aluminum indium gallium arsenide (AlInGaAs<sub>3</sub>) (P1) / LAK (remark: doubtful: it includes the strain energy of another functional's geometry) / formation energy from the elements: -0.49 eV per atom
GeCSi<sub>3</sub> (Cm) / SevenNet-0 (machine-learned potential) / formation energy from the elements: 0.26 eV per atom
FeTeS (Pmn21) / MACE-MPA-0 (machine-learned potential) (remark: doubtful: it relaxed to a cell whose proportions differ from the given one's by over 8%) / formation energy from the elements: -0.22 eV per atom
TlGaTe<sub>2</sub> (thallium gallium ditelluride) (I4/mcm) / r²SCAN / formation energy from the elements: -0.46 eV per atom
intermetallic AlCu (C2/m) / r²SCAN (remark: doubtful: it includes the strain energy of another functional's geometry) / formation energy from the elements: -0.13 eV per atom [measured: AlCu (η2, C2/m): formation enthalpy -39.9 kJ/mol]
FeCoSi4 (C2/m) / WC (remark: doubtful: it includes the strain energy of another functional's geometry) / formation energy from the elements: -0.44 eV per atom
Li<sub>12</sub>Cl<sub>9</sub>I<sub>2</sub>Br (C2/m) / PBE / formation energy from the elements: -1.71 eV per atom
ScInSi<sub>2</sub>O<sub>7</sub> (C2) / LAK (remark: doubtful: it includes the strain energy of another functional's geometry) / formation energy from the elements: -3.06 eV per atom
IrSe2 (Pa-3) / MACE-MPA-0 (machine-learned potential) / formation energy from the elements: -0.32 eV per atom
molybdenum nickel boride (Mo<sub>3</sub>NiB<sub>3</sub>) (Cmcm) / PBEsol / formation energy from the elements: -0.56 eV per atom
intermetallic Zr<sub>10</sub>AlGaSn<sub>6</sub> (P-31m) / LDA / formation energy from the elements: -0.71 eV per atom
Ga3As2Sb (I-4m2) / PBE (remark: doubtful: it includes the strain energy of another functional's geometry) / formation energy from the elements: -0.25 eV per atom
SnGe<sub>5</sub>Se<sub>2</sub>Te<sub>4</sub> (Cm) / MACE-MPA-0 (machine-learned potential) / formation energy from the elements: -0.17 eV per atom
Mo<sub>4</sub>S<sub>7</sub>Se (P3m1) / PBEsol (remark: doubtful: it includes the strain energy of another functional's geometry) / formation energy from the elements: -0.94 eV per atom
gallium scandium indium oxide (GaScIn<sub>2</sub>O<sub>6</sub>) (R3) / LDA (remark: doubtful: it includes the strain energy of another functional's geometry) / formation energy from the elements: -2.43 eV per atom
intermetallic Ni<sub>6</sub>CuAgAl<sub>8</sub> (Cmmm) / MACE-MPA-0 (machine-learned potential) / formation energy from the elements: -0.51 eV per atom